Simulation summary

crystal, case, theory, remark, result
gaseous Zr(NMe2)3(OSiH3), name: tris(dimethylamido)(siloxo)zirconium, B2GP-PLYP-D3(BJ)//ωB97X-D3(BJ), not checked against measurements; the ion is at best metastable, AEA -0.44 eV; vertical electron detachment energy of the anion 0.59 eV
gaseous CrCp(NO), name: (cyclopentadienyl)(nitrosyl)chromium, ωB97M-V//ωB97X-D3(BJ), not checked against measurements; a ground state's spin is unsure; spin-contaminated, AEA 1.40 eV
gaseous GaMe2(PH3), name: dimethyl(phosphine)gallium, CCSD(T)//ωB97X-D3(BJ), not checked against measurements, "adiabatic electron affinity (anion is a weakly bound complex of fragments) 0.91 eV; VDE (fragmented anion, loosely held together) 1.47 eV"
gaseous P(OiPr)2, name: diisopropoxophosphorus, ωB97M-V//ωB97X-D3(BJ), not checked against measurements, AEA 0.62 eV
gaseous WO3, name: tungsten trioxide, PBE0-D3(BJ)//ωB97X-D3(BJ), -, AEA 3.45 eV
gaseous SeMe(tBu), name: (tert-butyl)(methyl)selenium, PBE0-D3(BJ)//ωB97X-D3(BJ), not checked against measurements; the ion is at best metastable, "adiabatic electron affinity (anion is a weakly bound complex of fragments) -0.42 eV; VDE (fragmented anion, loosely held together) 1.86 eV"
gaseous Ti(O)H2, name: dihydridooxotitanium, B2GP-PLYP-D3(BJ)//ωB97X-D3(BJ), this method's mean absolute error is over its lab check's limit, AEA 1.54 eV
gaseous CoF(CO)3, name: tricarbonylfluorocobalt, CCSD(T)//ωB97X-D3(BJ), not checked against measurements; a ground state's spin is unsure; spin-contaminated, AEA 1.81 eV